DFT results

r2SCAN run on SrZn11Al [C2/m] finished: energy of formation = -0.1 eV per atom
r2SCAN run on Zr2Ni14Si3 [R-3m] finished: energy of formation = -0.5 eV per atom
r2SCAN run on lead zirconium oxide [P21/c] finished: energy of formation = -2.7 eV per atom
r2SCAN run on CaAg5SbO6 [P-31c] finished: energy of formation = -1.1 eV per atom
r2SCAN run on Sc3Zn2Ga3 [Cmcm] finished: energy of formation = -0.6 eV per atom
r2SCAN run on V2MoCr [F-43m] finished: energy of formation = 0.0 eV per atom
r2SCAN run on NiIr3Sb8 [P2/m] finished: energy of formation = -0.3 eV per atom
r2SCAN run on ScNiIn [P-62m] finished: energy of formation = -0.5 eV per atom
r2SCAN run on La3Au2Zn9 [Immm] finished: energy of formation = -0.4 eV per atom
r2SCAN run on Nb2O(PO4)2 [Cmce] finished: energy of formation = -2.6 eV per atom
r2SCAN run on LaCoN3 [C2/m] finished: energy of formation = -0.6 eV per atom
r2SCAN run on Ni6PtSb [P-6m2] finished: energy of formation = -0.1 eV per atom
r2SCAN+rVV10 run on K3AlSb2 [Ibam] finished: energy of formation = -0.6 eV per atom
r2SCAN run on ScTi3S6 [P-1] finished: energy of formation = -1.8 eV per atom
r2SCAN run on TlFeC3O4N [P213] finished: energy of formation = -0.6 eV per atom
r2SCAN run on Nb2MnRh5 [Pbam] finished: energy of formation = -0.5 eV per atom
r2SCAN+rVV10 run on CsNa2BSe3 [Pmmn] finished: energy of formation = -1.0 eV per atom
r2SCAN+rVV10 run on Rb2Ra2O3 [C2/m] finished: energy of formation = -1.9 eV per atom
r2SCAN run on SrIrO3 [Cmcm] finished: energy of formation = -1.8 eV per atom
r2SCAN run on BaMg4Si2 [Cmmm] finished: energy of formation = -0.3 eV per atom
r2SCAN+rVV10 run on Sr2AgAuBi2 [P-6m2] finished: energy of formation = -0.8 eV per atom
r2SCAN run on Th5Ge4As [I4/m] finished: energy of formation = -1.1 eV per atom
r2SCAN run on YbB2O4 [Pbcn] finished: energy of formation = -2.8 eV per atom
r2SCAN+rVV10 run on C12H14O3 [P-1] finished: energy of formation = -0.1 eV per atom